The reaction O-H* + HfCl4 → O-HfCl3* + HCl at a full inhibitor layer of butanoic acid (bound by nPrCOOH + OH* → C4H7O2* + H2O; 3.4 per nm²) on amorphous SiO₂ with 4.1×10¹⁴ OH/cm² (1.45 nm² cell, gas at 10 Pa) was studied in transition-state theory on optB88-vdW//r²SCAN+rVV10 (remark: not checked against measurements; from a constrained structure, not a true saddle; one patch of a glass that a learned potential made; the slab has a lower form; with estimated vibrations), where its log10 k_fwd (k_fwd in s⁻¹, adsorbed reactant) at 250 °C equals -6.3.